According to HSE, the C vacancy near the interface of an Al2O3 layer on 4H-SiC(0001) (5.9 Å into the 4H-SiC from interface 2, the C face, (000-1), of 4H-SiC against Al2O3, at a site bonded to 4 Si) (remark: one site in one model; this method missed its lab check) has an A_iso(29Si) of the atom with the highest spin population, q = +1 of -174.7 MHz.
At the HSE level, an O vacancy with added H near the interface of nitrided SiO2 on the polar faces of 4H-SiC (0.6 Å into the amorphous SiO2 from interface 2, the C face, (000-1), of 4H-SiC against nitrided SiO2) (remark: one site in one model; this method missed its lab check) shows an A_iso(29Si) of the atom with the highest spin population, q = 0 of -1054.7 MHz.